At the r2SCAN level, tetragonal Sn2Cu in I4/mcm, no. 140 (on the lattice of AgSn2) shows a near-Fermi-level density of states (DOS, window half-width ≈ 0.2 eV) of 0.423 states/eV per atom.